Simulation summary

Within r2SCAN+rVV10, the (0001) surface of Ba3NiSi in P-6m2 is found to have a surface energy of 0.36 J/m2.
The (210) surface of sodium fluoride (NaF) in #221 was studied in r2SCAN, where its surface energy equals 0.56 J/m2.
Within r2SCAN, the BaCuSi(10-12) surface in #194 is found to have a surface energy of 0.65 J/m2.
the IrPt5Sn2(114) surface in #107 was studied in r2SCAN, where its surface energy equals 1.20 J/m2.
Within r2SCAN+rVV10, the (110) surface of costibite (cobalt antimony sulfide) (spin-unpolarized) is found to have a surface energy of 0.99 J/m2.
Within r2SCAN+rVV10, the Ir4Sn4Sr3(100) surface in #217 is found to have a surface energy of 1.48 J/m2.
Within r2SCAN, the GeNiSr(001) surface in #62 (spin-unpolarized) is found to have a surface energy of 0.64 J/m2.
Within r2SCAN+rVV10, the (111) surface of CdSc2S4 in Fd-3m is found to have a surface energy of 0.96 J/m2.
Within PBE, the GeLi2Sr(011) surface in #59 is found to have a surface energy of 0.50 J/m2.
Within r2SCAN, the AuMo6S8(11-20) surface in #148 is found to have a surface energy of 0.57 J/m2.
Within r2SCAN+rVV10, the (11-22) surface of barium zincate (BaZnO2) in #152 is found to have a surface energy of 1.09 J/m2.
The (010) surface of SrPt in Cmcm was studied in r2SCAN+rVV10, where its surface energy equals 0.67 J/m2.
the PbRh(221) surface in #221 was studied in r2SCAN+rVV10, where its surface energy equals 0.71 J/m2.
The (100) surface of NaCaPtSn in F-43m (another cut) was studied in r2SCAN, where its surface energy equals 0.58 J/m2.
the BiHZr(001) surface in #129 was studied in r2SCAN+rVV10, where its surface energy equals 0.31 J/m2.
the hexagonal yttrium oxysulphide(01-11) surface was studied in r2SCAN, where its surface energy equals 0.81 J/m2.
Within r2SCAN+rVV10, the IrLa2Rh(111) surface in #225 is found to have a surface energy of 1.00 J/m2.
The (100) surface of Th2CN in I41/amd was studied in r2SCAN, where its surface energy equals 1.03 J/m2.
the B1 cerium monosulfide(100) surface was studied in r2SCAN, where its surface energy equals 0.76 J/m2.
Within PBE, the B2LaRe3(11-21) surface in #191 is found to have a surface energy of 1.95 J/m2.
Within r2SCAN, the AcAuPb(100) surface in #216 (alternative termination) is found to have a surface energy of 0.89 J/m2.
Within r2SCAN+rVV10, the (010) surface of cesium nitrite (CsNO2) in #8 (remark: perhaps lowered by a distortion) is found to have a surface energy of 0.20 J/m2.
The (10-12) surface of BaBeSi in P63/mmc was studied in PBE, where its surface energy equals 0.63 J/m2.
the AlPt2(100) surface in #225 was studied in PBE, where its surface energy equals 1.89 J/m2.